Calculated properties

Within HSE06 + spin-orbit coupling, the InxGa1−xAs (x = 0.9375)–In0.3125Al0.1875Ga0.5Sb heterointerface, pseudomorphic on In0.875Al0.125As(001) is found to have an electron barrier from the first layer into the second of 1.06 eV, a hole barrier from the first layer into the second of -0.671 eV, a theoretical first layer's gap of 0.322 eV and a theoretical second layer's gap of 0.708 eV.
In experiments on the interface of BaSnO3 with LaInO3 (perovskite), the conduction band offset is 1.6 eV (in size, approximate). orthorhombic LaInO3 (100) on a cubic BaSnO3 (110) substrate was studied in r2SCAN+rVV10 with HSE06 band edges, where its valence offset (film less substrate) equals 0.429 eV and its conduction offset (film less substrate) equals 2.19 eV.
Within r2SCAN+rVV10, cubic Al (110) on tetragonal ZnF2 (100), lattice match 3 is found to have a shortest distance across of 1.73 Å and an interface dipole of -0.897 eV.
rhombohedral Ti4C3N [R-3m, No. 166] was studied in r2SCAN meta-GGA, where its magnetic moment equals 0.0 μB/atom.
a bilayer with HfS2 on top of ZrSeS was studied in r2SCAN+rVV10 with HSE06 band edges, where its electron barrier from the lower sheet into the upper equals -0.00558 eV.
The (10-12) surface plane of hexagonal ZrTi2W2AlC4 [P6_3/mmc, No. 194] was studied in r2SCAN meta-GGA, where its surface energy equals 2.3 J/m2.
cubic BaSnO3 (100) on a tetragonal AgGaS2 (101) substrate was studied in r2SCAN+rVV10 with HSE06 band edges, where its valence offset (film less substrate) equals -1.54 eV and its conduction offset (film less substrate) equals -1.23 eV.
Within r2SCAN+rVV10, Fm-3m NaCl(100) on P42/nmc Zn3P2(001) is found to have a work of separation of 0.379 J/m², a shortest distance across of 2.51 Å and an interface dipole of -0.652 eV.